Formula & Symmetry & Theory & Result \\
\hline
TaNb$_{2}$Os$_{3}$Rh$_{6}$ & C2/m & DFT-r2SCAN & density of states within about 0.4 eV of the Fermi level 0.662 states/eV per atom; highest zone-centre vibration of the computed cell 236.6 cm⁻¹; energy of mixing from TaOsRh2 and NbOsRh2 in the P4/mmm structure -0.097 meV/atom \\
CaZnSe$_{2}$ & R$\bar{3}$m & DFT-PBEsol & lowest optical phonon at the zone centre (negative if imaginary) 78.45 cm⁻¹ \\